First-principles data

Calculations on an interstitial O defect in the near-interface region of a SiO₂/4H-SiC(112̄0) stack (1.0 Å into the amorphous SiO2 from interface 2, bonded to 2 Si at charge +2, bonded to 2 Si at charge -2) with HISS (remark: one site in one model; includes a wider rearrangement of the stack; the defect moves or rebonds away from this site; its depth differs with its charge; the same calculation in HSE06 missed its lab check) yield a position of the +2/+1 charge transition level relative to the valence-band maximum of 4H-SiC of 2.24 eV and a position of the +1/0 charge transition level relative to the valence-band maximum of 4H-SiC of 2.25 eV.